Computed values

As measured, CaH2 (Pnma) has a density of 1.9 g/cm³ (298 K) and a cohesive energy of 2.75 eV per atom. r2SCAN+rVV10 gives cotunnite-type CaH₂ in Pnma, No. 62 a calculated density of 2.00 g/cc, an E_compound − E_competing phases of -365 meV per atom and a cohesion energy of 2.99 eV per atom.
r2SCAN meta-GGA predicts that Li₂BeCl₄ in Fd3̄m, No. 227 has a modulus of rigidity of 23.6 GPa and a Young's modulus of elasticity of 59 GPa.